PBE run on rutile VO2(0 0 1), d_slab = 5.7 Å finished: avg. NN distance rNN = 1.785 Å, slab thickness d between the centres of the outermost atoms = 4.494 Å, separation of the closest pair of atoms = 1.750 Å
LDA run on Cd1 Hg1 Te2 (#160), substitutional In on the Hg site, 1/7 substitution (remark: doubtful) finished: energy of substitution = 0.03 eV
r²SCAN run on In (I-43d) finished: a = 6.828 Å, ρ = 7.186 g/cm³, avg. NN distance rNN = 3.194 Å, separation of the closest pair of atoms = 3.194 Å; vs experimental value: In (distorted ccp, I4/mmm): density = 7.31 g/cm³
PBE run on La1 Y1(11-20) (#156), d_slab = 5.5 Å finished: DOS within ~0.2 eV of EF = 2.368 states/eV per atom